| crystal | space group | case | method | theoretical VBM–CBM gap [eV] |
|---|---|---|---|---|
| monoclinic Hg3ZnSeTe3 | Cm | - | HISS | 0.53 |
| cubic Sc2AlGa | Fm-3m | - | DFT-HSE06 | 0.00 |
| cubic Mo6RuAg | Pm-3 | - | DFT-HSE06 | 0.00 |
| thortveitite-type Sc2Ge2O7 | C2/m | +3% biaxial strain in the (100) plane | DFT-HSE06 | 5.93 |
| cubic MgK2ZnF6 | Fm-3m | - | GW (G₀W₀@r²SCAN) | 10.28 |
| Sr3SSe2 | P-3m1 | +0.5% uniaxial strain along [1-100] | WC | 2.14 |
| orthorhombic Ti4Pt4Ge3Si | Amm2 | - | DD-RSH-CAM | 1.41 |
| tetragonal Ni5Cu | P4/mmm | on the lattice of Ni5Ag | DFT (LDA) | 0.00 |